compound & space group & functional & formation energy [eV/atom] \\
\hline
orthorhombic ordered Sc0.8In0.2N & Immm & r2SCAN+rVV10 & -1.80 \\
tetragonal hafnium molybdenum silicide (HfMo2Si2) & I4/mmm & PET-OMat-S (machine-learned potential) & -0.32 \\